Compound & Symmetry & System & Method & Average DOS within approximately ±0.2 eV of the Fermi level [states/eV per atom] & Average v$_{F}$ [10⁵ m/s] & Electron spin polarization in an energy window around E$_{F}$ [%] & Maximum spin magnetic moment on a single atom [Bohr magnetons] & Strain energy per atom [meV atom⁻¹] & Direction-averaged in-plane stress σ$_{ip}$ (positive for tension) [GPa] & lab value \\
\hline
CoPd & C2/m & (100) in-plane biaxial strain of +1%, no out-of-plane cell relaxation & PBE & 1.219 & 2.591 & -78.31 & 1.988 & 3.546 & 3.966 & unstrained CoPd (phase not stated): ordered moment = 2 μB (for Co, neutron diffraction) \\